Computed values

Au self-diffusion along the Σ11 (113)[1-10] symmetric tilt grain boundary in fcc Au
functional: r²SCAN
remark: this method missed its lab check; may depend on the cell's width
energy barrier for migration of gold self-interstitials parallel to [1-10]: 0.28 eV
energy barrier for migration of gold self-interstitials parallel to [33-2]: 0.28 eV